Simulation summary

formula  space group  case  theory  remark  result
NbW<sub>2</sub>Ge<sub>3</sub>Si<sub>3</sub>  #107  -  DFT-r2SCAN  -  ΔE<sub>f</sub> -0.15 eV/atom
Li<sub>2</sub>GeMoO<sub>6</sub>  #148  at 4 gigapascals  rSCAN  doubtful  average electron effective mass 1.58 m_e
Al<sub>2</sub>NCl  #156  at 8 gigapascals  DFT-r2SCAN  doubtful  N(E) within ~0.4 eV of E<sub>F</sub> 0.148 states/eV per atom
ZrVSe4  P4/mmm  -  PW91  -  net spin moment 0.32 μ_B/atom